Calculated properties

| formula | space group | case | method | remark | mean distance from Co to its 12 nearest neighbours [Å] |
|---|---|---|---|---|---|
| CrFeCoRu | Pmm2, No. 25 | 2 + 2 superlattice | GGA-PBEsol | doubtful | 2.514 |